DFT results

Formula; Symmetry; Case; Method; Remark; Total spin population on the Al atoms [electrons]; Total spin population on the N atoms [electrons]; Total spin population on the Zn atoms [electrons]
wurtzite AlN; P63mc; Zn on Al's site next to a vacancy of Al, charge 0, spin 1, about Cs symmetry; HSE; "the ground state is unsure; may be spin-contaminated"; 0.02; 1.99; -0.01